Computed values

* porous organosilicate glass (SiCOH) with a CH3:Si ratio of 2:3 (Si27C18O45H54 model), reaction Si-O + HCl → Si-Cl + H-O of one molecule with one Si-O bond, a single 1.64 Å bond, picked for its low TS energy, between the attacked Si (bound to 3 O, 1 C) and the leaving O (bound to 2 Si, bond angle 133°): rev-vdW-DF2 on r2SCAN+rVV10 geometries (remark: the same calculation in r2SCAN+rVV10 missed its lab check on reaction energies; the glass is a bond-switching model) energy of reaction from the separated gas molecule and glass, negative when energetically favored 0.07 eV
* low-density a-SiO2, one Kr atom, at the bottleneck of one simulation cell, within a ring of 9 Si and 9 O, centered 2.58 Å from the nearest atom of the unperturbed glass, shortest contact Kr···O 2.88 Å: r2SCAN+rVV10 (remark: the glass is a bond-switching model) site-to-site jump distance across the barrier 5.5 Å, largest net host-atom displacement for the hop across the barrier 0.0 Å, E_m of that single hop from its higher-energy site (coarser settings) 0.45 eV, E_TS − E(deeper site) for that single hop at coarser settings 0.47 eV